C11H16NO5P (space group P21) by r²SCAN+rVV10 → EFG V_zz (P) 4.23 ×10²¹ V/m², P-site field-gradient asymmetry parameter 0.44, EFG V_zz (N) 2.92 ×10²¹ V/m², N-site field-gradient asymmetry parameter 0.52, absolute value of eQV_zz/h at the nitrogen nucleus 1.44 MHz, maximum nitrogen nuclear quadrupole resonance (NQR) frequency 1.27 MHz
hexagonal Ca3NiAl3Ge2 (space group P-62m, no. 189) by r2SCAN meta-GGA → intensity reflection coefficient at 450 nm 47 %, intensity reflection coefficient at 550 nm 58 %, intensity reflection coefficient at 633 nm 54 %, intensity reflection coefficient at 650 nm 52 %
triclinic Ti3O5(SO3) (space group P1, no. 1) by r²SCAN+U → DOS effective mass m_d* of the conduction band 3.3 m₀, effective density of states in the conduction band at room temperature 1.5e+20 per cm³, energy offset of the second conduction band from the first 0.19 eV, hole eff. mass 8.9 m₀, density of states effective mass of holes 11 m₀, VB effective density of states at room temperature 9.5e+20 per cm³
CsCeCo2F8 (space group R-3) by r²SCAN+U → E_hull 135 meV atom⁻¹, crystal density 4.33 g/cm³
orthorhombic K2Be5As4 (space group Cmcm, no. 63) by r2SCAN meta-GGA → EFG V_zz (K) 2.46 ×10²¹ V/m², K-site field-gradient asymmetry parameter 0.24, absolute value of eQV_zz/h at the potassium nucleus 3.58 MHz, maximum potassium nuclear quadrupole resonance (NQR) frequency 1.81 MHz
ThIn (space group Pbcm) by r2SCAN meta-GGA → unscreened Drude plasma frequency ħω_p 1.87 eV, minimum Drude plasma frequency over polarization directions 1.27 eV, lowest plasmon energy 12.91 eV, −ε_1/ε_2 at 633 nm 0.19, solar absorptance at zero transmittance 38 %, VLT (10 nm film) 19 %
orthorhombic Pd3AuSn2 (space group Pmc21, no. 26) by r2SCAN meta-GGA → intensity reflection coefficient at 450 nm 47 %, intensity reflection coefficient at 550 nm 53 %, intensity reflection coefficient at 633 nm 59 %, intensity reflection coefficient at 650 nm 60 %
monoclinic LiTlHgS2 (space group C2/m, no. 12) by r²SCAN+rVV10 → DOS effective mass m_d* of the conduction band 0.48 m₀, effective density of states in the conduction band at room temperature 8.4e+18 per cm³, energy offset of the second conduction band from the first 0.61 eV, hole eff. mass 0.87 m₀, density of states effective mass of holes 1.5 m₀, VB effective density of states at room temperature 4.4e+19 per cm³
hexagonal Ti6SiTe2 (space group P-62m, no. 189) by r2SCAN meta-GGA → worst-axis ρ_0λ 50.0 ×10⁻¹⁶ Ω m², spin polarization of the current -4 %
trigonal Cs2CaMnI6 (space group P-3m1, no. 164) by r²SCAN+U+rVV10 → ΔE_f -1.5 eV atom⁻¹
cubic Ba2CrTaO6 (space group Fm-3m, no. 225) by HSE06 hybrid DFT → maximum magnitude of the atomic-sphere moment μ(Cr) 2.47 μ_B
orthorhombic Sr3In8Ge3 (space group Immm, no. 71) by r2SCAN meta-GGA → Sr 4d partial density of states at the Fermi level per eV per Sr atom 0.32, In 5s partial density of states at the Fermi level per eV per In atom 0.065, In 5p partial density of states at the Fermi level per eV per In atom 0.30, Ge 4s partial density of states at the Fermi level per eV per Ge atom 0.085, Ge 4p partial density of states at the Fermi level per eV per Ge atom 0.39